Computed values

At the r²SCAN+D3(BJ) level, trigonal GaInSeTe in No. 156 ((0001) plane strained biaxially by -0.5%) shows a strain normal to the (0001) plane of 0.291 %.
At the HSE06+D3 level, trigonal Al2Mg2S3Te2 in No. 164 ((0001) plane strained biaxially by -0.8%) shows a strain normal to the (0001) plane of 0.292 %.
At the DFT (r2SCAN) level, CdIn2SiO6 in R3 (+1.5% biaxial strain in the (0001) plane) shows a strain normal to the (0001) plane of -1.243 %.
At the r²SCAN+rVV10 level, trigonal MoHfS3Te in No. 156 ((0001) plane strained biaxially by -0.8%) shows a strain normal to the (0001) plane of 0.346 %.
According to DFT (r2SCAN), SnSiGe2 in P3m1 (+2% biaxial strain in the (0001) plane) has a strain normal to the (0001) plane of -0.566 %.
At the DFT (r2SCAN) level, hexagonal MoP ((0001) plane strained biaxially by +0.5%) shows a strain normal to the (0001) plane of -0.288 %.
According to DFT (r2SCAN), rhombohedral NaH3N3C3O3Cl in No. 160 ((0001) plane strained biaxially by -2.25%) has a strain normal to the (0001) plane of 2.502 %.
At the DFT (r2SCAN) level, rhombohedral Zn2Cd2S3Te in No. 160 ((0001) plane strained biaxially by -3%) shows a strain normal to the (0001) plane of 2.118 %.